orthorhombic TaWMo2S8 [Imm2], +3.6% equibiaxial strain in (010) / GFN1-xTB (tight binding) / DOS near EF (about ±0.4 eV) 0.304 states/eV per atom
cubic MnZn4 [Im-3m], +1% [001] uniaxial strain / PBE (remark: not the ground state; doubtful) / DOS near EF (about ±0.4 eV) 0.725 states/eV per atom
trigonal VSi2C3 [P3m1] / PBE (remark: doubtful: the average over energy may be far from the value at the Fermi level itself, and can even change the other way) / DOS near EF (about ±0.4 eV) 0.270 states/eV per atom
monoclinic HfZrTi2Si8 [Cm], at 8 gigapascals / LDA / DOS near EF (about ±0.4 eV) 0.263 states/eV per atom
cubic Ba4Bi3 [I-43d], +1.5% (111) biaxial strain, out-of-plane dimension fixed / r2SCAN (remark: doubtful) / DOS near EF (about ±0.4 eV) 0.640 states/eV per atom
trigonal Sn8C7Ge [P3m1], -0.8% equibiaxial strain in (0001) / r2SCAN / DOS near EF (about ±0.4 eV) 0.142 states/eV per atom
rhombohedral GeSi6C6Sn [R3m], -2% [11-20] uniaxial strain / PBE / DOS near EF (about ±0.4 eV) 0.133 states/eV per atom / ΔE vs. the undeformed cell 4.502 meV per atom / applied uniaxial stress (σ > 0 for tension) -5.909 GPa
tetragonal Ni9Al2Ge [P4/mmm], +1.5% equibiaxial strain in (100) / r2SCAN (remark: doubtful) / DOS near EF (about ±0.4 eV) 0.602 states/eV per atom / degree of spin polarisation around EF -44.87 %